Calculated properties

Task: estimate the transition-state theory on r2SCAN+rVV10 result for the etch step F2(g) → F (near the surface, with no covalent bond to it) + F (on the site's own Si), with none of the surface's bonds parted, where F isn't free, but shares its unpaired electron with O, 2.1 Å away (the first reaction of F2 near the Si-O back bond of (*O)3SiF) on OH-covered SiO₂ (101) surface (α-cristobalite model) with 4.9 (Si-O)3Si-OH groups per nm² (1.63 nm² slab cell) (remark: this method missed its lab check on barriers; a lower path may exist; a spin crossing wasn't calculated; another bond may react more easily).
Answer: log10 of the kinetic constant in s⁻¹ for the adsorbed molecule passing over the barrier at 250 °C 0.7